When 1T-vanadium ditelluride [P-3m1] is calculated with PBE+rVV10L, the net magnetic moment μ is 0.23 μB/atom.
When ordered SrZr0.5Ti0.5O3 [I4/m] (-0.5% strain applied along the [001] axis) is calculated with HSE03, the theoretical band gap Eg is 3.92 eV.